Computed values

According to HSE, MgHgZnS$_3$ (space group P3m1) has a calculated widest gap in the density of states around E$_F$ of 1.940 eV and a calculated energy of the lowest unoccupied state relative to the highest occupied state of 1.940 eV.
According to r²SCAN, the (110) surface of TiAg2Al (space group P4/mmm) (4.2 Å film) has a calculated E$_{gap}$ of 0.00 eV.